PaCaO₂N [I4/mcm, no. 140] was studied in r2SCAN meta-GGA, where its E_form equals -2.91 eV per atom.
Ba2AuZn3In4 [P-4m2] was studied in r2SCAN meta-GGA, where its ωp equals 4.74 eV, its root-mean-square Fermi velocity equals 6.86 ×10⁵ m/s, its ρ0λ product equals 15.8 ×10⁻¹⁶ Ω m², its minimum plasma frequency equals 3.78 eV, its maximum plasma energy ħω_p equals 5.16 eV and its resistivity–mean free path product along the best axis equals 13.2 ×10⁻¹⁶ Ω m².